First-principles data

compound	method	valence band offset (film relative to the substrate) [eV]	conduction band offset (film relative to the substrate) [eV]
tetragonal ZrO2(001) deposited on ferroelectric orthorhombic HfO2(100)	r²SCAN+rVV10 with HSE06 band edges	-0.22	-0.57